First-principles data

Compound, Space group, Case, Method, Remark, Result, experiment
AuLiS2, C2/m, "(100) slab, thickness t = 6.7 Å", DFT (PBEsol), -, ionisation energy 6.0 eV, -
CuNi, Pnma, "(100) slab, thickness t = 10.5 Å", HSE06 hybrid DFT, doubtful, work function 4.4 eV, -
MnCuNaSe2, Cm, "neutral selenium self-interstitial, calculated in a cell of 30 atoms", PBE0, -, calculated maximum bandgap in the neighbourhood of the Fermi energy 1.219 eV; calculated E_LUMO − E_HOMO 1.219 eV; net spin magnetic moment per cell 0.000 μB; maximum spin magnetic moment on a single atom 4.306 μB, -
NaIn2I3, Immm, "(001) surface, 21.5 Å film", DFT (PBEsol), -, electron affinity (EA) 3.4 eV, -
BaSrHf2O6, Pm, -, DFT (PBEsol), -, mean electronic dielectric constant ε_∞ 3.077; long-wavelength refractive index n_∞ averaged over polarisation directions 1.754, -
FeCoNi, Imm2, "Pt substituting for Ni, 1 in 9", DFT (PBEsol), -, average DOS within approximately ±0.4 eV of the Fermi level 1.171 states/eV per atom; spin polarization ratio near the Fermi energy -47.79 %; net spin magnetic moment per cell 43.19 μB; maximum spin magnetic moment on a single atom 2.588 μB, -
Zr2N2O, C2/m, "(001) slab, thickness t = 13.4 Å", DFT (PBEsol), -, specific surface energy 2.6 J/m2, -
Al3PtTi2, P6_3/mmc, -, BLYP, doubtful, volume per atom 16 A^3/atom, -
SnWS2Se2, P-6m2, "indium-for-tin substitution, on 1 of 4 sublattice sites", HSE06+D3(BJ), -, average DOS within approximately ±0.4 eV of the Fermi level 0.163 states/eV per atom, -
cubic FeAgCs2Cl6, -, "(110) slab, thickness t = 10.7 Å", DFT (PBEsol), not the ground state, specific surface energy 0.2 J/m2, -
Hf5Ru4Co, P4/mmm, "(101) surface, 9.4 Å film", DFT (PBEsol), -, specific surface energy 2.9 J/m2, -
Nb14WZn, P4/mmm, "neutral Zn-on-Nb antisite (site 2 of 5), 32-atom cell", r2SCAN meta-GGA, -, average DOS within approximately ±0.4 eV of the Fermi level 0.967 states/eV per atom, -
BiPdAs, P2_13, "(001) slab, thickness t = 9.5 Å", r2SCAN meta-GGA, -, average DOS within approximately ±0.2 eV of the Fermi level 0.410 states/eV per atom, -
Ni16RhIr3W4, P-43m, -, MACE-MPA-0 (machine-learned potential), -, "speed of sound (shear waves, polycrystal) 3.217 km/s; θ_D from elastic constants 467.4 K", -
TiCs2F4Cl2, C2/m, "(010) slab, thickness t = 10.3 Å", r2SCAN meta-GGA, -, electron affinity (EA) 3.8 eV, -
InPd5Se, P4/mmm, -, DFT (PBEsol), -, average DOS within approximately ±0.4 eV of the Fermi level 0.431 states/eV per atom, -
Bi2SSeTe, C2/m, -, PBE0, -, calculated band gap E_g 1.1 eV, -
RhMnZr2, P4/mmm, "(110) slab, thickness t = 9.0 Å", DFT (PBEsol), -, spin polarization ratio near the Fermi energy -46.76 %; maximum spin magnetic moment on a single atom 2.347 μB, -
Pt7Mg3, C2/m, -, r2SCAN meta-GGA, -, volume per atom 15 A^3/atom, -
Au4Ag5In, -, "(100) film, about 7 Å thick (on the ordered crystal's own axes), with Cu for the outermost Ag", DFT (PBEsol), doubtful, average DOS within approximately ±0.2 eV of the Fermi level 0.304 states/eV per atom, -
UGe3, Pm-3m, "(111) surface, 9.6 Å film", r2SCAN meta-GGA, -, calculated band gap E_g 0.0 eV, "bulk UGe3 (Pm-3m): band gap 0 eV (a metal, no gap)"
MnMg2I6, P-31m, -, r²SCAN+SOC, -, calculated band gap E_g 2.5 eV, -
InPt5Ge, P4/mmm, -, optB88-vdW, -, average DOS within approximately ±0.4 eV of the Fermi level 0.469 states/eV per atom, -
Ga6ZrHf, P4/mmm, "neutral hafnium antisite on the gallium site (next to 8 Ga and 4 Zr), 32-atom supercell, elemental reference states", DFT (PBEsol), -, ΔE_f 0.1 eV, -